V6GaSi (space group Amm2) / r²SCAN / 3d orbital population per V atom (occupied states): 4.0 / band center ε_3d − EF of occupied V states: -1.71 eV / 4s orbital population per Ga atom (occupied states): 1.2 / band center ε_4s − EF of occupied Ga states: -7.44 eV / 4p orbital population per Ga atom (occupied states): 2.7 / band center ε_4p − EF of occupied Ga states: -3.05 eV
Ba3 In4 O9 (space group #155) / r2SCAN shifted to the HSE06 gap / refractive index at 589 nm (E ⊥ c): 2.05 / refractive index nc at 589 nm: 2.10
C1 V6 Zn2 (space group #189) / r²SCAN / Drude plasma frequency: 2.80 eV / √⟨v_F²⟩: 2.17 ×10⁵ m/s / electrical resistivity times electron MFP: 14.6 ×10⁻¹⁶ Ω m² / smallest intraband plasma frequency: 2.18 eV / largest intraband plasma frequency: 3.76 eV / resistivity–mean free path product along the best axis: 8.41 ×10⁻¹⁶ Ω m²
Cr1 Hf1 Zn11 (space group #12) / r²SCAN / size of the spin moment per chromium atom with spin-orbit interaction included: 3.21 μB
Cs1 F6 Ni1 Pb1 (space group #149) / r2SCAN+U / heat of formation: -2.41 eV atom⁻¹
Li5In4 (space group P-3m1) / r²SCAN / CIE 1976 lightness: 80 / a* (CIELAB colour): 0.00 / b* coordinate in CIELAB colour space: -4 / colour coordinate C* (CIELAB): 4
Al1 Cu1 Hf1 (space group #74) / r²SCAN / bare Drude plasma energy: 4.00 eV / minimum principal-axis bare plasma energy ħω_p,min: 3.76 eV / lowest plasmon energy ħω_pl: 16.74 eV / −ε′/ε″ (633 nm): 0.35 / percentage of solar radiation absorbed by an opaque slab: 41 % / light transmittance τv of a 10 nm layer: 31 %
Ba2NiP (space group R3m) / r2SCAN+rVV10 / average atomic basin volume of barium from Bader analysis: 41.2 Å3 / average atomic basin volume of nickel from Bader analysis: 17.2 Å3 / average atomic basin volume of phosphorus from Bader analysis: 24.0 Å3
Cd1 K1 Sb1 (space group #129) / r2SCAN+rVV10 / average volume per atom: 31.4 Å3/atom
BaAg2ThBr8 (space group P-1) / r2SCAN+rVV10 / average atomic basin volume of silver from Bader analysis: 23.0 Å3 / average atomic basin volume of barium from Bader analysis: 29.0 Å3 / average atomic basin volume of thorium from Bader analysis: 21.1 Å3 / average atomic basin volume of bromine from Bader analysis: 38.1 Å3
Bi1 Hf1 P1 Zr1 (space group #187) / r²SCAN / K0: 116 GPa
Ba1 O11 Ta2 V2 (space group #166) / r2SCAN shifted to the HSE06 gap / refractive index in the long-wavelength limit: 2.00 / optical dielectric constant: 4.01 / n at 589 nm: 2.06 / long-wavelength refractive-index anisotropy: 0.016 / birefringence value (Δn) at λ = 589 nm: 0.011 / Abbe's number: 23
Ca1 Nb2 O8 Pa1 (space group #82) / r²SCAN / me* in the ab plane: 5.7 m₀ / me* along c: 48 m₀
O4 Rb3 U1 (space group #65) / r2SCAN+U / average volume per atom: 20.0 Å3/atom
RbV2(PO4)3 (space group C2) / r2SCAN+U / 2p orbital population per O atom (occupied states): 5.0 / DOS-weighted average of E − E_VBM over occupied O 2p states: -3.89 eV
Al1 Ir2 Mn2 Ti2 Zn1 (space group #115) / r²SCAN / 3d orbital population per Zn atom (occupied states): 9.9 / band center ε_3d − EF of occupied Zn states: -7.33 eV / 3p orbital population per Al atom (occupied states): 2.7 / band center ε_3p − EF of occupied Al states: -3.64 eV